Calculations on Mn substituting for Ti at the coincidence interface of C54 TiSi2(001) with bcc Ta(110) (one solute atom per 1.18 nm², matched at 6:15 surface cells, rotated by 10.7°, Ta strained by 1.6% and 0.2%, with a the shortest axis and c the longest) with DFT (PBEsol) (remark: not checked against measurements; an idealized interface, with no sites tried inside the Ta) yield an E_seg at the most stable segregation site, relative to a substitutional site in bulk TiSi2 (negative if bound) of -0.68 eV.